Simulation summary

[DFT-r2SCAN] MnP-type RhSi, relaxed using the r2SCAN functional, b the shortest axis and c the longest: Fermi velocity averaged over the Fermi surface = 3.72 ×10⁵ m/s